Calculated properties

Task: estimate the r²SCAN with HSE06 band edges result for the point defect V$_{O}$ in RbGaCr$_2$O$_8$ (C2/m) (8j site at (0.02, 0.25, 0.33), in equilibrium with the host's decomposition products) (remark: further charges may be stable).
Answer: formation energy with Fermi level at valence band top (charge +2) -1.92 eV, formation energy with Fermi level at valence band top (charge +1) -0.07 eV and formation energy with Fermi level at valence band top (charge 0) 3.48 eV

Q: What does r²SCAN with HSE06 band edges give for the point defect Ga$_{Ta}$ in SrGaTaO$_5$ (C2/c)?
A: The transition level above valence band (-1/-2) is 1.82 eV and the transition level below conduction band (-1/-2) is 3.41 eV.